First-principles data

## bare Ir(111), C atom (in CH3; bonded to 3 H, and to Ir of the surface) of the adsorbed product of the step SiMe3* → SiMe2* + Me* (earlier: SiMe3(NMe2) dissociates at its bond to NMe2), coverage 0.98 per nm²
r²SCAN ΔSCF on r²SCAN+rVV10 geometries results
remark: its lab check passed, but had no case like this; the product may have lower forms
C 1s binding energy (referenced to the Fermi level, calibrated to one measured line): 282.83 eV

## (110) surface of molybdenum with a 2×1 superstructure of oxygen in threefold hollows at half-monolayer coverage, C atom (bonded to 2 H and 2 C; one of 2 alike) of intact adsorbed (benzene)(1,3-cyclohexadiene)ruthenium, areal coverage of 0.89 per square nanometer
RPBE ΔSCF on r²SCAN+rVV10 geometries results
remark: its lab check passed, but had no case like this; partly dissociated, with a bond stretched by over 18%; at best metastable, as a reacted form is lower; the hole is probably overscreened in this small cell; a charge-transfer final state, so the main line may lie higher
C 1s binding energy (referenced to the Fermi level, calibrated to one measured line): 285.04 eV

## adsorbate-free Cu (111) facet, C atom (bonded to 3 H and P; one of 3 alike) of intact adsorbed PMe3, areal coverage of 1.14 per square nanometer
PBEsol ΔSCF on r²SCAN+rVV10 geometries results
remark: its lab check passed, but had no case like this; the hole is probably overscreened in this small cell
C 1s binding energy (referenced to the Fermi level, calibrated to one measured line): 284.85 eV

## gaseous (3-dimethylaminopropyl)dimethylindium (InMe2(dmp)), C atom (bonded to 3 H and N; one of 2 alike), gas phase, single molecule
HSE06 ΔSCF on r²SCAN+rVV10 geometries results
remark: its lab check passed, but lacked some of these elements
C 1s ionization potential (IP, relative to vacuum, aligned to one experimental line): 291.66 eV
C 1s core-level shift with respect to C bound to 4 H atoms in gaseous CH4: 0.81 eV

## hydroxyl-covered (0001) face of alpha-Al2O3 bearing 15.3 bridged OH groups per square nanometre, C atom (in C2H6Ga; bonded to 3 H and Ga; one of 2 alike) of the adsorbed product of the step O-H* + GaMe3 → O-GaMe2* + CH4, areal coverage of 0.73 per square nanometer
PBEsol ΔSCF on r²SCAN+rVV10 geometries results
remark: its lab check passed, but had no case like this; the product may have lower forms
EB(C 1s) (adsorbate-free surface E_vac = 0, calibrated to one experimental line): 288.31 eV

## OH-terminated amorphous SiO2 (4.1 OH nm⁻²), C atom (in a molecule with no bond to the surface; bonded to H, O and C) of intact adsorbed MeCHO, areal coverage of 0.69 per square nanometer
PBEsol ΔSCF on r²SCAN+rVV10 geometries results
remark: its lab check passed, but had no case like this; one small patch, and a learned potential made the glass; the surface is metastable, as it has a lower form; at best metastable, as a reacted form is lower; less sure, as electrons probably drifted into a level that the hole pulls down
EB(C 1s) (adsorbate-free surface E_vac = 0, calibrated to one experimental line): 294.28 eV

## amorphous HfO2 with a surface fluorine density of 6.7 nm⁻², C atom (bonded to 3 H and N; one of 2 alike) of intact adsorbed SiMe3(NMe2), areal coverage of 0.84 per square nanometer
PBEsol ΔSCF on r²SCAN+rVV10 geometries results
remark: its lab check passed, but had no case like this; one small patch, and a learned potential made the glass; the surface is metastable, as it has a lower form
EB(C 1s) (adsorbate-free surface E_vac = 0, calibrated to one experimental line): 291.30 eV

## bare Rh(111), C atom (bonded to 3 C and Ru; C-C 1.45 to 1.51 Å, C-Ru 2.29 Å) of intact adsorbed Ru(EtCp)2, coverage 1.01 per nm²
r²SCAN ΔSCF on r²SCAN+rVV10 geometries results
remark: its lab check passed, but had no case like this; partly dissociated, with a bond stretched by over 18%
C 1s binding energy (referenced to the Fermi level, calibrated to one measured line): 283.94 eV

## Si(100)-(2×1), with one F on each dimer atom, C atom (in C5H13AlO; bonded to 3 H and C; one of 2 alike) of reacted AlMe2(OiPr) (turned into C5H13AlFO (with F from the slab, on Si)), coverage 0.85 per nm²
HSE06 ΔSCF on r²SCAN+rVV10 geometries results
remark: its lab check passed, but had no case like this; other products may be lower
EB(C 1s) (adsorbate-free surface E_vac = 0, calibrated to one experimental line): 290.82 eV

## clean NiSi(010) slab (Miller indices referred to the Pnma cell with b shortest), C atom (in C5CrO5; bonded to O and Cr; one of 4 alike) of reacted Cr(CO)6 (split into C5CrO5 (on Ni and Si) and CO (on Ni)), areal coverage of 0.89 per square nanometer
RPBE ΔSCF on r²SCAN+rVV10 geometries results
remark: its lab check passed, but had no case like this; the thin slab distorts; the surface is metastable, as it has a lower form; other products may be lower
C 1s binding energy (referenced to the Fermi level, calibrated to one measured line): 286.08 eV

## gaseous tetrakis(ethylmethylamido)titanium (Ti(NEtMe)4), C atom (bonded to 3 H and C; one of 4 alike), gas phase, single molecule
HSE06 ΔSCF on r²SCAN+rVV10 geometries results
C 1s ionization potential (IP, relative to vacuum, aligned to one experimental line): 289.99 eV
C 1s core-level shift with respect to C bound to 4 H atoms in gaseous CH4: -0.85 eV

## gaseous tris(isopropylcyclopentadienyl)lanthanum (La(iPrCp)3), C atom (bonded to H, 2 C and La; C-C 1.41 Å, C-La 2.83 Å; one of 6 alike), gas phase, single molecule
r²SCAN ΔSCF on r²SCAN+rVV10 geometries results
remark: its lab check passed, but lacked some of these elements
C 1s ionization potential (IP, relative to vacuum, aligned to one experimental line): 289.29 eV
C 1s core-level shift with respect to C bound to 4 H atoms in gaseous CH4: -1.55 eV
C 1s CLS in the initial-state approximation, relative to C bonded to 4 H in an isolated CH4 molecule: 0.31 eV
final-state term of ΔBE(C 1s) vs. gas-phase CH4 (reference C bonded to 4 H): -1.86 eV